First-principles data

amorphous SiO2 with 4.1 OH/nm², reaction O-H* + MoO2Cl2 → O-MoO2Cl* + HCl at a full inhibitor layer of ethanol (bound by EtOH + OH* → C2H5O* + H2O; 3.4 per nm²), 1.45 nm² supercell by HSE06-D3(BJ)//r2SCAN+rVV10 (remark: not checked against measurements; one patch of a glass that a learned potential made; the slab has a lower form) → transition-state energy (relative to the separated reactants) 0.67 eV, activation barrier (from the adsorbed state) 1.37 eV, reaction energy (from the separated reactants to the adsorbed products) 0.14 eV, reaction energy (from the separated reactants to the separated products) -0.03 eV